Computed values

According to CCSD(T)//ωB97X-D3(BJ), gaseous RuH2Cl (name: chlorodihydridoruthenium) (remark: not checked against measurements) has a negative-ion vertical detachment energy of 2.48 eV.

At the PBE0-D3(BJ)//ωB97X-D3(BJ) level, gaseous BH3(PH3) (name: trihydrido(phosphine)boron) (remark: not checked against measurements; the ion is at best metastable) shows a vertical detachment energy of the anion (weakly bound fragments) of 2.61 eV.

According to CCSD(T)//ωB97X-D3(BJ), gaseous S3 (name: trisulfur) (remark: not checked against measurements) has a negative-ion vertical detachment energy of 2.55 eV.

At the PBE0-D3(BJ)//ωB97X-D3(BJ) level, gaseous Mo(NH3) (name: amminemolybdenum) (remark: not checked against measurements; the ion is at best metastable) shows a negative-ion vertical detachment energy of 0.28 eV.

At the ωB97M-V//ωB97X-D3(BJ) level, gaseous MoO(Me-amd)2 (name: bis(N,N'-dimethylacetamidinato)oxomolybdenum) (remark: not checked against measurements; the ion is at best metastable) shows a negative-ion vertical detachment energy of 0.34 eV.

According to r²SCAN-D4//ωB97X-D3(BJ), gaseous Fe(O2CH) (name: (formato)iron) (remark: not checked against measurements) has a negative-ion vertical detachment energy of 1.48 eV.

At the PBE0-D3(BJ)//ωB97X-D3(BJ) level, gaseous RhHCl (name: chlorohydridorhodium) (remark: not checked against measurements; not a one-electron transition, so may not be a spectrum's first strong band) shows a negative-ion vertical detachment energy of 2.97 eV.

According to PBE0-D3(BJ)//ωB97X-D3(BJ), gaseous ScH (name: scandium monohydride) (remark: not checked against measurements) has a negative-ion vertical detachment energy of 0.75 eV.

According to PBE0-D3(BJ)//ωB97X-D3(BJ), gaseous Re(OH)2 (name: dihydroxorhenium) (remark: not checked against measurements) has a negative-ion vertical detachment energy of 1.43 eV.

According to CCSD(T)//ωB97X-D3(BJ), gaseous MoHF5 (name: pentafluorohydridomolybdenum) (remark: not checked against measurements; a large triples correction) has a negative-ion vertical detachment energy of 4.35 eV.

According to PBE0-D3(BJ)//ωB97X-D3(BJ), gaseous tBu (name: tert-butyl radical) (remark: not checked against measurements; the ion is at best metastable) has a negative-ion vertical detachment energy of 0.23 eV.

According to r²SCAN-D4//ωB97X-D3(BJ), gaseous AlH3(OH2) (name: aquatrihydridoaluminium) (remark: not checked against measurements; the ion is at best metastable) has a vertical detachment energy of the anion (weakly bound fragments) of 1.62 eV.

According to ωB97M-V//ωB97X-D3(BJ), gaseous InH(NMe3) (name: hydrido(trimethylamine)indium) (remark: not checked against measurements; the ion is at best metastable) has a vertical detachment energy of the anion (weakly bound fragments) of 0.32 eV.

According to PBE0-D3(BJ)//ωB97X-D3(BJ), gaseous CHF2CN (name: difluoroacetonitrile) (remark: not checked against measurements; the ion is at best metastable) has an anion VDE (highly stretched anion) of 2.61 eV.

According to PBE0-D3(BJ)//ωB97X-D3(BJ), gaseous BCl2(OSiMe3) (name: dichloro(trimethylsiloxy)borane) (remark: not checked against measurements; the ion is at best metastable) has a negative-ion vertical detachment energy of 1.61 eV.

According to B2GP-PLYP-D3(BJ)//ωB97X-D3(BJ), gaseous CrOBr3 (name: tribromooxochromium) (remark: not checked against measurements; the double hybrid and the other functionals disagree; spin-contaminated; an electronic state is unsure) has a negative-ion vertical detachment energy of 5.86 eV.

According to ωB97M-V//ωB97X-D3(BJ), gaseous ClNO (name: nitrosyl chloride) (remark: not checked against measurements; spin-contaminated) has a vertical detachment energy of the anion (weakly bound fragments) of 3.37 eV.

At the PBE0-D3(BJ)//ωB97X-D3(BJ) level, gaseous MeNO2 (name: nitromethane) (remark: not checked against measurements) shows a negative-ion vertical detachment energy of 1.08 eV.

According to B2GP-PLYP-D3(BJ)//ωB97X-D3(BJ), gaseous Zn(OH)(dmap) (name: (1-dimethylamino-2-propoxo)(hydroxo)zinc) (remark: not checked against measurements; the ion is at best metastable) has a negative-ion vertical detachment energy of 0.99 eV.

According to B2GP-PLYP-D3(BJ)//ωB97X-D3(BJ), gaseous Ru(CO)(PMe3) (name: carbonyl(trimethylphosphine)ruthenium) (remark: not checked against measurements) has a negative-ion vertical detachment energy of 1.34 eV.

According to r²SCAN-D4//ωB97X-D3(BJ), gaseous PdCp(OH) (name: (cyclopentadienyl)(hydroxo)palladium) (remark: not checked against measurements) has a negative-ion vertical detachment energy of 2.12 eV.

According to CCSD(T)//ωB97X-D3(BJ), gaseous WF(NH2) (name: amidofluorotungsten) (remark: not checked against measurements) has a negative-ion vertical detachment energy of 1.24 eV.

According to PBE0-D3(BJ)//ωB97X-D3(BJ), gaseous Fe(CO)3(SMe2) (name: tricarbonyl(dimethyl sulfide)iron) (remark: not checked against measurements) has a negative-ion vertical detachment energy of 1.76 eV.

At the ωB97M-V//ωB97X-D3(BJ) level, gaseous Me2S2 (name: dimethyl disulfide) (remark: not checked against measurements) shows a negative-ion vertical detachment energy of 1.80 eV.

At the ωB97M-V//ωB97X-D3(BJ) level, gaseous SnOI2 (name: diiodooxotin) (remark: not checked against measurements; spin-contaminated; probably a little low, as the bonds to iodine come out too short) shows a negative-ion vertical detachment energy of 3.81 eV.

At the B2GP-PLYP-D3(BJ)//ωB97X-D3(BJ) level, gaseous N2H (name: diazenyl radical) (remark: not checked against measurements) shows a vertical detachment energy of the anion (weakly bound fragments) of 0.56 eV.

At the B2GP-PLYP-D3(BJ)//ωB97X-D3(BJ) level, gaseous HfF4(PMe3) (name: tetrafluoro(trimethylphosphine)hafnium) (remark: not checked against measurements; the ion is at best metastable) shows a negative-ion vertical detachment energy of 0.72 eV.

At the r²SCAN-D4//ωB97X-D3(BJ) level, gaseous Ru(CO)4(PMe3) (name: tetracarbonyl(trimethylphosphine)ruthenium) (remark: not checked against measurements; the ion is at best metastable) shows a negative-ion vertical detachment energy of 1.59 eV.

According to CCSD(T)//ωB97X-D3(BJ), gaseous OsCl3 (name: osmium trichloride) (remark: not checked against measurements; includes a large, rough spin-orbit shift) has a negative-ion vertical detachment energy of 3.14 eV.

According to PBE0-D3(BJ)//ωB97X-D3(BJ), gaseous Mn(MeCp)(CO)2 (name: dicarbonyl(methylcyclopentadienyl)manganese) (remark: not checked against measurements) has a negative-ion vertical detachment energy of 1.54 eV.

At the CCSD(T)//ωB97X-D3(BJ) level, gaseous Zr(NH2) (name: amidozirconium) (remark: not checked against measurements; not a one-electron transition, so may not be a spectrum's first strong band) shows a negative-ion vertical detachment energy of 0.52 eV.

At the PBE0-D3(BJ)//ωB97X-D3(BJ) level, gaseous GeF(dmamp) (name: (1-dimethylamino-2-methyl-2-propoxo)fluorogermanium) (remark: not checked against measurements; the ion is at best metastable) shows a VDE of the anion after isomerisation of 0.91 eV.